First-principles data

In2Al6As6BiSb (space group Cm) (under +3% shear between [100] and [010]) was studied in r2SCAN, where its calculated smallest direct gap equals 0.440 eV.